1. Nb2Rh3Zn (P4/mmm): r2SCAN meta-GGA volume 14.9 Å³/atom
2. Ta3MoMn2 (P4/mmm): r2SCAN meta-GGA site moments (Mo) 0.15 μB, site moments (Mn) 0.16 μB
3. Rb(N2)(N3) (Pmmn): HSE06 hybrid DFT calculated least direct gap 4.46 eV, calculated band gap with spin-orbit coupling 4.43 eV
4. B1 Ir1 La1 Rh2 (P4/mmm, tetragonal): r2SCAN meta-GGA unscreened plasma energy of free electrons 4.01 eV, least unscreened plasma energy over polarisations 3.94 eV, lowest plasmon 13.69 eV, sunlight absorbed by an opaque piece 49 %, daylight through a 10 nm film 20 %, width of hyperbolic range 0.00 eV